Simulation summary

HSE06 on r²SCAN geometries predicts that an O atom (bonded to 2 In and 2 Zn; 2.86 Å from the defect) at an O vacancy (charge +2; the missing O was bonded to 4 In; nearest metals In at 1.7 Å, In at 2.1 Å, In at 2.3 Å, In at 2.5 Å and Zn at 3.2 Å) in amorphous oxide with a metal composition of In:Ga:Zn = 5:1:6 (remark: such values missed their lab check; a learned potential made the glass; includes a lasting rearrangement of the glass) has a ¹⁷O quadrupolar coupling constant C_Q of 2.12 MHz.

DFT-r2SCAN gives one B atom captured by the C monovacancy in TaC (tantalum monocarbide) (space group Fm-3m, #225) (B coordinated by 6 Ta) a ħω_min of the three B normal modes (frozen host) of 85 meV, an intermediate ħω of the three localized B modes in a rigid host lattice of 85 meV and a highest B vibrational frequency ħω in the rigid-lattice approximation of 85 meV.

r²SCAN+rVV10 gives P42/nmc-phase Hf0.5Zr0.5O2 whose cation sites are 6.25% Eu and whose O sites are 1.56% vacant, the vacancies compensating the dopant (0 GPa, Hf15Zr15Eu2O63 quasirandom supercell, single configuration) (remark: not checked against measurements) a mean optical dielectric constant of 4.87.

r²SCAN+rVV10 predicts that boron-doped GaN, hexagonal BN-like polymorph with planarity enforced, 4.17% cation-site doping (in-plane lattice fixed to that of wurtzite (0001) at +3% biaxial strain, one Ga46B2N48 special quasirandom structure) (remark: not checked against measurements) has a lattice constant a of 3.245 Å and a unit-cell edge c of 4.861 Å.

rev-vdW-DF2//r²SCAN+rVV10 predicts that the reaction SiMe3(NMe2) → SiMe3* + NMe2* (dissociative adsorption) on bare Pd(111) (1.05 nm² cell) (remark: r2SCAN+rVV10 missed its lab check on barriers; its electronic state is in doubt) has an Ea from the adsorbed state of 1.14 eV, a transition-state energy relative to the separated reactants of -0.03 eV, a ΔE‡_rev of 0.62 eV and an Ea,overall (largest energy increase from any state to a later one) of 1.14 eV.

DFT-HSE06 predicts that a rhenium substitutional on zirconium in monoclinic zirconium dioxide (space group P2_1/c, #14) (ground-state configuration in each charge state) (remark: not checked against measurements) has a relaxation volume in charge state 0 of -1.0 Å³.

DFT-r2SCAN gives Ti on the Si site at the (011) twin boundary in C54 TiSi2 (substituting for Si 2.0 Å from the boundary plane, one antisite atom per 1.13 nm², with a the shortest axis and c the longest) (remark: not checked against measurements) an energy of the segregated solute minus that of the solute on a substitutional site in bulk TiSi2 of 0.05 eV.

r²SCAN+rVV10 gives the reaction Mo(C6H6)2 → C12H11Mo* + H* (by C-H scission) at a full inhibitor layer of aniline (bound by aniline → C6H6N* + ½ H2; 2.6 per nm²) on bare Mo(110) (1.54 nm² cell) (remark: not checked against measurements; an unconfirmed saddle; the inhibitors move aside, over an unknown barrier) an activation barrier relative to the adsorbed state of 2.12 eV.

B3LYP-D4/C-PCM predicts that the second transition state in the aqueous cleavage of the Si-O bond of Si(OH)3-OSi(OH)3 (a cluster model of SiO2) by OH⁻ (4 further explicit waters, etchant at 1 mol/L, associative path; at this point: Si-O breaks) has an interatomic distance r(Si-O) for the bond to the departing group of 2.200 Å and a magnitude of the imaginary vibrational frequency of 168 cm-1.

r²SCAN+rVV10//rev-vdW-DF2 gives CHCHCHC adsorbed on Ru(0001) (remark: the same calculation in rev-vdW-DF2 missed its lab check) a formation energy relative to CH4(g) and H2(g) of 3.36 eV.

PBEsol + Landauer transport predicts that a symmetric Σ5 [001] tilt grain boundary on the (310) plane of CsCl-type NiAl containing Si in place of Ni (with 1.29 solute atoms per square nanometre) (remark: the same calculation in r2SCAN missed its lab check on pure metals' clean boundaries; may not be converged) has a segregation-induced change in GB specific resistance of 0.115 fΩ m², a specific resistance of 0.671 fΩ m², a mean probability of electron backscattering at the interface of 40.3 % and a G/A (Landauer) of 0.6007 ×10¹⁵ S/m².

r²SCAN+rVV10 gives MeOH adsorbed on bare α-Al2O3(0001) (non-dissociative adsorption, θ = 0.73 nm⁻²) a shortest O_ads–Al_surf bond distance of 1.90 Å, a largest change in C–O bond distance upon adsorption of 0.037 Å, a largest change in O–H bond distance upon adsorption of 0.010 Å and a largest change in C–H bond distance upon adsorption of -0.007 Å.